Simulation summary

Within rev-vdW-DF2, an ordered monolayer of the amine C18H39N (R-NH2 → RNH2*, R = octadecyl) on clean Cu(100) single-crystal surface (remark: not checked against measurements; a small difference, which magnifies errors; at one density or more, not every molecule is bonded to the surface) is found to have a reaction energy per added molecule (on going from 4.51 to 5.26 per nm², negative if favourable) of -2.2 eV.